{"compound": "In2Se3-tet/MoₓW₁₋ₓTe₂ (x = 0.5) heterobilayer", "method": "r²SCAN+rVV10", "binding energy [meV/Å²]": 14.5, "spacing [Å]": 3.67, "interface dipole [eV]": 0.0357}
{"compound": "PtTeSe on Mo0.75W0.25Te2", "method": "r²SCAN+rVV10", "binding energy [meV/Å²]": 16.8, "spacing [Å]": 3.57, "interface dipole [eV]": 0.328}
{"compound": "PbI₂/GeSe heterobilayer", "method": "r²SCAN+rVV10", "binding energy [meV/Å²]": 12.8, "spacing [Å]": 3.46, "interface dipole [eV]": -0.0914}
{"compound": "arsenene/HfNCl heterobilayer", "method": "r²SCAN+rVV10", "binding energy [meV/Å²]": 11.4, "spacing [Å]": 3.56, "interface dipole [eV]": 0.119}
{"compound": "MoS2 on WSi2N4", "method": "r²SCAN+rVV10", "binding energy [meV/Å²]": 19.4, "spacing [Å]": 3.25, "interface dipole [eV]": 0.161}
{"compound": "antimonene/PtTeSe heterobilayer", "method": "r²SCAN+rVV10", "binding energy [meV/Å²]": 14.6, "spacing [Å]": 3.44, "interface dipole [eV]": -0.372}
{"compound": "WSe₂/SnS₂ heterobilayer", "method": "r²SCAN+rVV10", "binding energy [meV/Å²]": 14.9, "spacing [Å]": 3.47, "interface dipole [eV]": -0.0532}
{"compound": "GaSe on HfS3", "method": "r²SCAN+rVV10", "binding energy [meV/Å²]": 14.7, "spacing [Å]": 3.48, "interface dipole [eV]": 0.00896}
{"compound": "LaOCl/PbI₂ heterobilayer", "method": "r²SCAN+rVV10", "binding energy [meV/Å²]": 8.93, "spacing [Å]": 3.50, "interface dipole [eV]": -0.0115}
{"compound": "WSe₂/BiOBr heterobilayer", "method": "r²SCAN+rVV10", "binding energy [meV/Å²]": 13.8, "spacing [Å]": 3.53, "interface dipole [eV]": 0.0392}
{"compound": "InSe/MoTeS heterobilayer", "method": "r²SCAN+rVV10", "binding energy [meV/Å²]": 14.7, "spacing [Å]": 3.35, "interface dipole [eV]": -0.0572}
{"compound": "ScOBr/PbBi₂Te₄ heterobilayer", "method": "r²SCAN+rVV10", "binding energy [meV/Å²]": 10.4, "spacing [Å]": 3.65, "interface dipole [eV]": -0.0676}